Calculated properties

Crystal; Symmetry; System; Theory; Remark; Result
beta-Ga2O3; C2/m; vanadium-for-Ga substitution, gallium site having 6 oxygen neighbours, mean distance 2.00 Å, excess of spin-up over spin-down worth 1 μB at charge +1 and 2 μB at charge 0; HISS + one-dimensional multiphonon theory with HSE06 coupling; "the host also self-traps holes; other routes probably dominate; such values missed their lab check badly, and real capture can be far faster"; direct multiphonon capture cross-section at 300 K (hole capture at charge 0) 1.2e-22 cm²
[Co(C2H5O7P2)(H2O)3] in water; -; "octahedral, quintet, ligand bound by 1 alcohol O and 2 phosphoryl O, protonated at phosphoryl O ×2; ligand, in any protonation state: 1-hydroxyethane-1,1-diphosphonate"; ωB97M-V/SMD//B3LYP-D4 with 12 explicit outer waters; a ligand is largely a radical, so the oxidation state is only formal; total intrinsic atomic orbital charge on the outer waters 0.23 e
the reaction N2H4* → NH2NH* + H* on Rh(111) precovered with 1.9 (EtCp) per nm²; -; 1.57 nm² cell; r2SCAN+rVV10//rev-vdW-DF2; "the same calculation in rev-vdW-DF2 missed its lab check on clean surfaces' barriers; the slab's lower magnetic state isn't used"; "activation barrier from the adsorbed reactant 0.80 eV; reverse activation barrier from the separately adsorbed products 1.22 eV"
amorphous In-Ga-Zn-O (In:Ga:Zn = 3:1:1); -; In atom (bonded to 5 O at 2.07 to 2.29 Å), quenched structure 8, no defects; r2SCAN; "such values missed their lab check, which had only other elements; a learned potential made the glass"; "quadrupole coupling C_Q of ¹¹⁵In -179 MHz; field-gradient asymmetry η 0.81"